DFT results

Formula & Case & Theory & Remark & Result \\
\hline
single H atom on a freestanding h-BN monolayer with one N vacancy & final site on arrival from the upper side of the relaxed defect, whose faces are inequivalent & r2SCAN+rVV10 & - & z − z_mid (height above the sheet's mid-plane) 1.47 Å; q_Bader(H) -0.64 e; m_H within the PAW augmentation sphere 0.00 μB; nearest-neighbor distance from guest H to sheet B 1.20 Å; maximum atomic displacement in the sheet 1.23 Å; total spin magnetic moment 0.00 μB \\
single Cs atom on freestanding h-BN monolayer with a 21.8° tilt grain boundary of pentagon-heptagon (5-7) pairs containing N-N bonds & adsorbed from below & r2SCAN+rVV10 & this method missed its lab check & Δz from the sheet mid-plane (positive upward) -3.32 Å \\
one Ar atom on free-standing monolayer 1H-WS2 with a vacancy of one W and three of its S neighbours (cut from the upper face) & at the TS for diffusion through the layer & r2SCAN+rVV10 & the defect has reconstructed, with an atom moved to another site & z − z_mid (height above the sheet's mid-plane) -0.39 Å; lateral offset from the center of the defect 0.49 Å; q_Bader(Ar) -0.07 e; nearest-neighbor distance from guest Ar to sheet S 2.84 Å; nearest-neighbor distance from guest Ar to sheet W 2.95 Å; mean in-plane displacement of the closest S atoms away from the guest (opening widening) 0.61 Å \\
Nb single atom on a free-standing 1H-MoSe2 monolayer with a single O-for-Se substitution in the top Se layer & adsorbed from below & r2SCAN+rVV10 & this method missed its lab check & Δz from the sheet mid-plane (positive upward) -3.09 Å \\
V single atom on a free-standing 1H-TaS2 monolayer with a single O-for-S substitution in the top S layer & as adsorbed, incident from above & rev-vdW-DF2 & the same calculation in r2SCAN+rVV10 missed its lab check & Δz from the sheet mid-plane (positive upward) 1.95 Å \\
individual K atom on a free-standing 1H-MoSe2 membrane with a defect cut from its upper face by removing one Mo and three Se atoms bonded to it & adsorbed from below & r2SCAN+rVV10 & this method missed its lab check & Δz from the sheet mid-plane (positive upward) -2.90 Å \\